Simulation summary

* amorphous In-Ga oxide (In:Ga = 2:1), H atom (of a hydroxyl; nearest O at 0.989 and 1.67 Å; its O has In at 2.13 Å (which has 6 O), In at 2.29 Å (6 O), In at 2.31 Å (5 O)) at interstitial H (charge +1; as a hydroxyl; nearest metals In at 2.3 Å, In at 2.6 Å, In at 2.7 Å, In at 2.7 Å and Ga at 3.0 Å): HSE06 on r2SCAN geometries (remark: such values missed their lab check, which had only other elements; a learned potential made the glass) ²H quadrupole coupling C_Q (eQV_zz/h) 0.219 MHz, quadrupole asymmetry parameter η 0.06